ZrPd2O6(11-20) surface (P-31m), 10.2 Å film by HSE06 => γ_surf 1.69 J/m^2
Ba2IrAuGe (P4/nmm), (110) surface, 8.7 Å film by r2SCAN (remark: doubtful: it includes the strain energy of another functional's geometry) => γ_surf 0.60 J/m^2
Co2AlSi2 (P-3m1), Mg substitutional on Si (Mg_Si), 8.33% Mg by r2SCAN => DOS within ~0.4 eV of E_F 0.427 states/eV per atom
Sc6As3PS2 (C2/m), neutral Sc interstitial (Sc_i), 36-atom cell, from the pure elements by r2SCAN => ΔE_f 4.58 eV
Ni2B (Pnma), (001) surface, 6.2 Å film by HSE06 => computed energy gap 0.00 eV [measured: bulk Ni2B (I4/mcm): band gap 0 eV (metallic, no gap)]
BaAu2Si (I4_1/amd) by SevenNet-0 (machine-learned potential) => heat of formation -0.57 eV/atom
RhIrPt2 (F222) by SCAN+rVV10 => DOS within ~0.4 eV of E_F 1.210 states/eV per atom, ΔH_mix relative to RhPt3 (I4/mmm) and RhIr3 (I4/mmm) 38.51 meV/atom
Mg2Cd2S2TeSe (Pm) by MACE-MPA-0 (machine-learned potential) => V/N 28.4 Å^3/atom
RbK2ReO4 (I-4) by LDA => m_h* (harmonic average over directions) 3.587 m_e
CuAsO2 (P-1), two-dimensional (2D) nanosheet, 1 layer by r2SCAN+D3(BJ) => cleavage energy E_cl 0.41 J/m^2
SrFe2PAs (I4mm), Ga substitutional on As (Ga_As), 1 in 5 by HSE06 => DOS within ~0.4 eV of E_F 0.301 states/eV per atom
YGa6 (P4/nbm), (101) surface, 9.2 Å film by HISS => computed energy gap 0.00 eV